{"compound": "amorphous In-Ga-Zn-O (In:Ga:Zn = 10:1:1)", "system": "In atom (bonded to 6 O; 2.67 Å from the defect) at interstitial H (charge +1; as a hydroxyl; nearest metals In at 2.6 Å, In at 2.7 Å, In at 2.7 Å, Ga at 2.9 Å and In at 3.0 Å)", "method": "DFT (r2SCAN)", "remark": "such values missed their lab check, which had only other elements; a learned potential made the glass", "QCC C_Q for In-115 [MHz]": 251, "electric field gradient asymmetry parameter": 0.73}
{"compound": "the aqueous cleavage of the Si-N bond of Si(NHSiH3)2F-NHSiH3 (a cluster model of silicon nitride) by F⁻ with NH4⁺", "system": "3 further explicit waters, etchant at 1 mol/L, its parts already together, associative path", "method": "PBE0-D3(BJ)/SMD//B3LYP-D4", "remark": "this method missed its lab check", "ΔG of the reactant complex vs. separated reactants (25 °C) [kJ mol⁻¹]": 21.3, "Gibbs free energy change at 25 °C from the separated reactants to transition state 1 (Si-F bond-forming step) [kJ mol⁻¹]": 48.0, "free-energy difference at 25 °C (first intermediate, an adduct, minus separated reactants) [kJ mol⁻¹]": 12.7, "G(TS2) − G(separated reactants) for H transfer at 25 °C [kJ mol⁻¹]": 26.6, "free energy of intermediate 2 (an adduct) with respect to the isolated reactants at 25 °C [kJ mol⁻¹]": 25.4, "ΔG(separated reactants → Si-N cleavage TS3) at 25 °C [kJ mol⁻¹]": 44.3}
{"compound": "quartz (silica)", "space_group": "P3₂21, no. 154", "system": "(N_{O} + B_{Si}) complex, charge +1, spin 1/2, about C1 symmetry, nucleus: B with 2 O at 1.32 to 1.33 Å and 1 N at 1.54 Å, part of the defect, 1.54 Å from the atom with the most spin", "method": "r²SCAN on HSE06 geometries", "¹¹B nuclear quadrupole coupling eQV_zz/h [MHz]": 3.53, "Voronoi atomic spin population ρ [electrons]": -0.008}
{"compound": "LuAl₂", "space_group": "Fd3̄m, no. 227", "system": "Al-rich by 0.2 at.%", "method": "r²SCAN + transition-state theory with r²SCAN vibrations", "remark": "this method missed its lab check on diffusion in compounds; a lower path may exist", "Arrhenius activation energy of the mass-transport diffusion coefficient of complete formula units (not a tracer coefficient) at 300 °C [eV]": 2.32, "log10[D_f.u. (cm² s⁻¹)] for net mass transport of complete formula units, not tracer diffusion, at 100 °C": -36.4, "log10[D_f.u. (cm² s⁻¹)] for net mass transport of complete formula units, not tracer diffusion, at 300 °C": -25.7, "log10[D_f.u. (cm² s⁻¹)] for net mass transport of complete formula units, not tracer diffusion, at 400 °C": -22.5, "Arrhenius prefactor of the formula-unit diffusivity for net mass transport, non-tracer [cm²/s]": 5e-06, "activation volume for net-transport (non-tracer) diffusion of whole formula units [atomic volumes]": 1.14}
{"compound": "2H-WS2 (P63/mmc) with N on 2.08% of the S sites (7.7×10²⁰ cm⁻³)", "system": "bulk layered crystal, periodic array of neutral dopants, at the undoped r2SCAN+rVV10 lattice, no spin-orbit coupling", "method": "r²SCAN on r²SCAN+rVV10 geometries", "remark": "not checked against measurements", "Fermi level depth below the valence band maximum (undoped host, rigid-band approximation, same hole concentration) [eV]": 0.424, "rigid-band DOS at E_F of the host at the same p-type carrier concentration [per eV per cm³]": 3.1e+21}
{"compound": "stepped Ir(211) with one Ir atom at a depth of 0.7 Å replaced by Ta", "method": "rev-vdW-DF2", "perpendicular height of tantalum measured from the outermost atoms of the clean surface [Å]": -0.64, "Δr(Ta) relative to the lattice site [Å]": 0.07, "closest tantalum–iridium contact distance [Å]": 2.63, "Bader charge of the tantalum atom [e]": 1.49, "maximum displacement of the host atoms [Å]": 0.05}
{"compound": "reaction Ru(chd)(CO)3* + O* → Ru(chd)(CO)2* + CO2* on Ru(10-11)", "system": "chd: 1,3-cyclohexadiene", "method": "optB88-vdW//rev-vdW-DF2", "remark": "this method puts whole depositions too far uphill", "reaction energy with each species adsorbed separately [eV]": 0.69}
{"compound": "BaNi2Ge2", "space_group": "I4/mmm", "system": "r2SCAN structure", "method": "r²SCAN + spin-orbit coupling", "specific Sharvin conductance, (001) plane [×10¹⁵ S/m²]": 0.252, "specific Sharvin conductance, (100) plane [×10¹⁵ S/m²]": 0.639, "specific Sharvin conductance, (110) plane [×10¹⁵ S/m²]": 0.591, "specific Sharvin conductance, (101) plane [×10¹⁵ S/m²]": 0.635, "specific Sharvin conductance, (111) plane [×10¹⁵ S/m²]": 0.593}
{"compound": "gas-phase dissociative electron attachment e⁻ + Htriaz → (CH3)2CHNNNH + iPr⁻", "system": "parent molecule: 1,3-diisopropyltriazene", "method": "ωB97M-V//ωB97X-D3(BJ)", "remark": "not checked against measurements", "thermodynamic energy threshold E_thr at 0 K [eV]": 3.59}
{"compound": "bare Mo(110)", "system": "reaction Ru(EtCp)2 → Ru(EtCp)* + EtCp* (Ru(EtCp)2 = bis(ethylcyclopentadienyl)ruthenium) at a full inhibitor layer of 3-hexyne (bound by hexyne → C6H9* + ½ H2; 3.3 per nm²), less one molecule per cell,, 1.54 nm² cell, gas at 10 Pa", "method": "transition-state theory on rev-vdW-DF2//r²SCAN+rVV10", "remark": "not checked against measurements; from a constrained structure, not a true saddle; the inhibitors move aside, over an unknown barrier; with estimated vibrations", "base-10 logarithm of the unimolecular rate constant from the adsorbed state in s⁻¹ at 250 °C": -2.3}
{"compound": "atomic fluorine overlayer on the molybdenum/nitrogen-terminated (001) facet of beta-phase Mo₂N", "system": "A = 1.08 nm²", "method": "optB88-vdW//rev-vdW-DF2", "remark": "not checked against measurements; the surface itself rearranges", "mean energy of formation per adsorbate from F₂(g) at 16.7 per nm² [eV]": -3.36}
{"compound": "gaseous Zr(C5H4Me)2Cl2", "system": "from the crystal with space group Pnma, 4 formula units per primitive cell, hypothetical packing copied from the Hf analogue", "method": "rev-vdW-DF2", "total dipole moment μ_tot [D]": 3.82, "average Zr–Cl bond length [Å]": 2.433, "average Zr–C bond length [Å]": 2.530}